Computed values

Ir2Mo [Cmcm, No. 63], (010) surface, 14.3-Å-thick slab | r2SCAN meta-GGA | density of states within about 0.2 eV of the Fermi energy: 0.942 states/eV per atom